First-principles data

TiPd2 (I4/mmm), uniaxial strain ∥ [100]: +2% by LAK (remark: doubtful) => energy relative to the unstrained cell -2.652 meV/atom
Ru2CoAl3 (P4/mmm) by PBEsol (remark: without LO-TO splitting) => top optical phonon 385 cm⁻¹